Simulation summary

We ran DFT (r2SCAN) on the (110) surface of Rb2LaOsO6 [Fm-3m] (9.0 Å film) and found that its mean NN distance is 2.110 Å, its film thickness (nucleus to nucleus) is 8.479 Å and its shortest interatomic contact is 1.764 Å.
We ran DFT-PBEsol on a film, in (112̄0) orientation, of TiVC₂ (about 7 Å thick (on the ordered crystal's own axes), with W for the outermost V) and found that its mean NN distance is 1.954 Å, its thickness between the outermost atoms is 6.194 Å and its separation between a replacement atom and the closest atom in the rest of the thin film is 2.054 Å.
When the (0 1 0) surface plane of NaNiO₂ [P2₁/c, monoclinic] (6.0 Å film) is calculated with DFT (r2SCAN), the mean NN distance is 1.979 Å, the film thickness (nucleus to nucleus) is 4.837 Å and the shortest interatomic contact is 1.867 Å.
We ran DFT (r2SCAN) on the (0 1 0) surface plane of Ta₃W₂Mo₃ [Immm, orthorhombic] (11.2 Å film) and found that its mean NN distance is 2.709 Å, its film thickness (nucleus to nucleus) is 8.982 Å and its shortest interatomic contact is 2.657 Å.
When a two-dimensional (2D) nanosheet of Ga₄TeS₃ [Cm, monoclinic] (2 layers) is calculated with HSE06+D3, the mean NN distance is 2.377 Å, the thickness between the outermost atoms is 13.17 Å and the mean layer spacing is 8.254 Å.
When the (1 0 0) surface plane of Ag₅Cu₃ [C2/m, monoclinic] (9.0 Å film) is calculated with DFT (r2SCAN), the mean NN distance is 2.607 Å, the film thickness (nucleus to nucleus) is 8.912 Å and the shortest interatomic contact is 2.440 Å.
We ran DFT-PBEsol on the (112̄0) surface plane of HgSbP [P3m1, trigonal] (7.7 Å film) and found that its mean NN distance is 2.586 Å, its film thickness (nucleus to nucleus) is 6.287 Å and its shortest interatomic contact is 2.500 Å.
When a film, in (112̄0) orientation, of IrRhNi₂Al₄ (about 8 Å thick ({110} on the underlying cubic axes), with Ag for the outermost Al) is calculated with DFT-PBEsol, the mean NN distance is 2.469 Å, the thickness between the outermost atoms is 7.053 Å and the separation between a replacement atom and the closest atom in the rest of the thin film is 2.584 Å.
We ran hybrid DFT (HSE06) on the (1 1 0) surface plane of RbIO₃ [Pmn2₁, orthorhombic] (10.9 Å film) and found that its mean NN distance is 2.022 Å, its film thickness (nucleus to nucleus) is 10.89 Å and its shortest interatomic contact is 1.784 Å.
When the (112̄0) surface plane of Cd₃ZnS₂Te₂ [P3m1, trigonal] (8.5 Å film) is calculated with hybrid DFT (HSE06), the mean NN distance is 2.498 Å, the film thickness (nucleus to nucleus) is 7.590 Å and the shortest interatomic contact is 2.257 Å.
We ran hybrid DFT (HSE06) on the (112̄0) surface plane of MgCu₂Se₂ [R3̄m, rhombohedral] (3.9 Å film) and found that its mean NN distance is 2.366 Å, its film thickness (nucleus to nucleus) is 2.513 Å and its shortest interatomic contact is 2.316 Å.
We ran DFT (r2SCAN) on the (1 0 0) surface plane of AgCu₄Al₂ [I4/mmm, tetragonal] (4.5 Å film) and found that its mean NN distance is 2.509 Å, its film thickness (nucleus to nucleus) is 3.355 Å and its shortest interatomic contact is 2.461 Å.
When the (1 0 1) surface plane of Mg₂GeSe₄ [I4̄2m, tetragonal] (5.2 Å film) is calculated with hybrid DFT (HSE06), the mean NN distance is 2.406 Å, the film thickness (nucleus to nucleus) is 3.542 Å and the shortest interatomic contact is 2.364 Å.
When the (11-20) surface of BaLa2Co [P-3m1] (4.1 Å film) is calculated with DFT (r2SCAN), the mean NN distance is 2.855 Å, the film thickness (nucleus to nucleus) is 2.895 Å and the shortest interatomic contact is 2.411 Å.
We ran DFT (r2SCAN) on the (112̄0) surface plane of IrCo₂Ni [P6̄m2, hexagonal] (3.9 Å film) and found that its mean NN distance is 2.364 Å, its film thickness (nucleus to nucleus) is 2.629 Å and its shortest interatomic contact is 2.261 Å.
We ran DFT-PBEsol on the (1 0 0) surface plane of Co₃Ni [I4/mmm, tetragonal] (3.5 Å film) and found that its mean NN distance is 2.334 Å, its film thickness (nucleus to nucleus) is 1.796 Å and its shortest interatomic contact is 2.323 Å.
We ran DFT-PBEsol on a film, in (101̄0) orientation, of Hf₆CuTe₂ (about 13 Å thick (on the ordered crystal's own axes), with Sn for the outermost Hf) and found that its mean NN distance is 2.737 Å, its thickness between the outermost atoms is 11.44 Å and its separation between a replacement atom and the closest atom in the rest of the thin film is 2.748 Å.
We ran DFT (r2SCAN) on the (1 0 0) surface plane of Ba₂TaAs₃ [Cmcm, orthorhombic] (19.2 Å film) and found that its mean NN distance is 2.788 Å, its film thickness (nucleus to nucleus) is 17.01 Å and its shortest interatomic contact is 2.460 Å.
We ran hybrid DFT (HSE06) on the (0 1 0) surface plane of Al₂BAs₃ [Imm2, orthorhombic] (11.4 Å film) and found that its mean NN distance is 2.223 Å, its film thickness (nucleus to nucleus) is 9.595 Å and its shortest interatomic contact is 2.101 Å.
When a film, in (100) orientation, of BaNi₂Si (about 10 Å thick, with Ca for the outermost Ba) is calculated with DFT-PBEsol, the mean NN distance is 2.449 Å, the thickness between the outermost atoms is 8.046 Å and the separation between a replacement atom and the closest atom in the rest of the thin film is 2.850 Å.
We ran DFT (r2SCAN) on the (112̄0) surface plane of InBSb₂ [P3m1, trigonal] (6.1 Å film) and found that its mean NN distance is 2.301 Å, its film thickness (nucleus to nucleus) is 4.787 Å and its shortest interatomic contact is 1.705 Å.
When the (100) surface of WRh [Pmma] (6.6 Å film) is calculated with DFT (r2SCAN), the mean NN distance is 2.655 Å, the film thickness (nucleus to nucleus) is 4.368 Å and the shortest interatomic contact is 2.636 Å.
We ran DFT (r2SCAN) on the (112̄0) surface plane of AcCuTeO₆ [P312, trigonal] (5.2 Å film) and found that its mean NN distance is 1.876 Å, its film thickness (nucleus to nucleus) is 4.641 Å and its shortest interatomic contact is 1.760 Å.
We ran DFT (r2SCAN) on the (101) surface of LaNi4Ge2 [I4/mcm] (5.2 Å film) and found that its mean NN distance is 2.404 Å, its film thickness (nucleus to nucleus) is 4.307 Å and its shortest interatomic contact is 2.313 Å.
We ran DFT-PBEsol on the (10-11) surface of FeCo2Ni2 [R-3m] (8.5 Å film) and found that its mean NN distance is 2.400 Å, its film thickness (nucleus to nucleus) is 7.845 Å and its shortest interatomic contact is 2.354 Å.
When a (110) film of MgScRhPd (about 11 Å thick, with Li for the outermost Mg) is calculated with DFT-PBEsol, the mean NN distance is 2.659 Å, the thickness between the outermost atoms is 9.302 Å and the separation between a replacement atom and the closest atom in the rest of the thin film is 2.751 Å.
We ran DFT (r2SCAN) on the (1 1 0) surface plane of HfTiMoCo [F4̄3m, cubic] (8.8 Å film) and found that its mean NN distance is 2.579 Å, its film thickness (nucleus to nucleus) is 6.736 Å and its shortest interatomic contact is 2.466 Å.
When the (010) surface of MgNiSi [Pnma] (11.9 Å film) is calculated with DFT (r2SCAN), the mean NN distance is 2.401 Å, the film thickness (nucleus to nucleus) is 10.15 Å and the shortest interatomic contact is 2.206 Å.
We ran DFT (r2SCAN) on the (1 1 0) surface plane of HfZr₂NbN₄ [P4/mmm, tetragonal] (11.2 Å film) and found that its mean NN distance is 2.191 Å, its film thickness (nucleus to nucleus) is 9.448 Å and its shortest interatomic contact is 2.095 Å.
When the (112̄0) surface plane of Co₃PtPd [R3m, rhombohedral] (6.6 Å film) is calculated with DFT-PBEsol, the mean NN distance is 2.421 Å, the film thickness (nucleus to nucleus) is 5.354 Å and the shortest interatomic contact is 2.295 Å.
We ran hybrid DFT (HSE06) on the (101̄0) surface plane of CaLa₂ZrO₆ [R3̄, rhombohedral] (5.2 Å film) and found that its mean NN distance is 2.144 Å, its film thickness (nucleus to nucleus) is 4.830 Å and its shortest interatomic contact is 1.926 Å.
We ran DFT (r2SCAN) on the (1 0 0) surface plane of SrRuGe₃ [I4mm, tetragonal] (6.6 Å film) and found that its mean NN distance is 2.599 Å, its film thickness (nucleus to nucleus) is 4.645 Å and its shortest interatomic contact is 2.376 Å.